DFT results

We ran HSE06 on a (101̄0)-oriented V₂W surface (space group No. 164) (7.3 Å thick film) and found that its work function φ is 3.9 eV.

When a (100)-oriented BaCuGe₃ surface (space group No. 107) (4.5 Å thick film) is calculated with r2SCAN, the work function φ is 3.6 eV.

We ran HSE06 on a thin (100)-oriented layer of Co₂N (~8 Å thick) and found that its work function φ is 4.6 eV.

When a (110)-oriented TiNi₃Zn₂ surface (space group No. 123) (7.7 Å thick film) is calculated with PBEsol, the work function φ is 4.4 eV.

When a (100)-oriented Zr₄NiGe surface (space group No. 97) (13.0 Å thick film) is calculated with MS1, the work function φ is 2.9 eV.

We ran optB86b-vdW on a (110)-oriented ScZrNi₂ surface (space group No. 225) (8.9 Å thick film) and found that its work function φ is 3.7 eV.

We ran HISS on a (100)-oriented LaCu₂GaSn surface (space group No. 129) (10.9 Å thick film) (remark: doubtful: the cells may differ in a second way, such as a distortion that only some of them made, so their differences needn't come from the stated change) and found that its work function φ is 4.1 eV.

We ran LDA on the (100) surface of Fe2Ir5Ni2 (space group C2/m) (10.5 Å film) (remark: not the ground state) and found that its work function φ is 4.8 eV.

When a (112̄0)-oriented Ta₂WMoP₄ surface (space group No. 187) (4.9 Å thick film) is calculated with PBEsol, the work function φ is 4.6 eV.

We ran r2SCAN on a (001)-oriented Rh₂Si surface (space group No. 62) (11.1 Å thick film) and found that its work function φ is 4.7 eV.

When a thin (100)-oriented layer of HfNbPd (~8 Å thick, indexed on the ordered crystal's axes) is calculated with PBEsol, the work function φ is 3.8 eV.

When a (100)-oriented IrRhCo₂ surface (space group No. 119) (5.4 Å thick film) is calculated with r2SCAN, the work function φ is 4.8 eV.

We ran rev-vdW-DF2 on a (001)-oriented Ta₅Ru₆Cu surface (space group No. 71) (19.7 Å thick film) and found that its work function φ is 5.1 eV.

We ran r²SCAN+SOC on a (010)-oriented AgCu₅ surface (space group No. 65) (21.9 Å thick film) and found that its work function φ is 4.4 eV.

We ran r2SCAN on a (112̄0)-oriented LaYAsSb surface (space group No. 160) (10.8 Å thick film) and found that its work function φ is 3.7 eV.

When Nb substituting for Ti (next to 1 S and 5 Se) in a sheet of Hf3Ti2S4Se6 (1 in 4) is calculated with LDA, the work function φ is 5.6 eV.

When a (112̄0)-oriented PdNiF₂ surface (space group No. 166) (4.3 Å thick film) is calculated with PBEsol, the work function φ is 4.4 eV.

We ran SOGGA on the (10-10) surface of layered LiMoO2 (space group R-3m) (8.0 Å film) and found that its work function φ is 3.4 eV.

We ran vdW-DF on a (110)-oriented WPt₅Cu₄ surface (space group No. 123) (3.9 Å thick film) and found that its work function φ is 5.1 eV.

When a (100) film of NbMo2Al8 (about 14 Å thick (on the ordered crystal's own axes)) is calculated with r2SCAN, the work function φ is 3.9 eV.

When a (110)-oriented MoCu₅ surface (space group No. 123) (3.6 Å thick film) is calculated with HSE12s, the work function φ is 4.4 eV.

When a (112̄0)-oriented TiPo surface (space group No. 194) (7.4 Å thick film) is calculated with r²SCAN+D3(BJ)+SOC, the work function φ is 3.9 eV.

We ran r2SCAN on a (100)-oriented SrMgAu₅ surface (space group No. 119) (10.7 Å thick film) and found that its work function φ is 4.4 eV.

We ran optB88-vdW on a (0001)-oriented RhZn₂Ga surface (space group No. 194) (7.9 Å thick film) and found that its work function φ is 4.5 eV.